Calculated properties

crystal, space group, case, method, surface energy γ [J/m²]
(11-20) AlInCdO4 surface, No. 160, 6.7 Å film, GGA-PBE, 0.74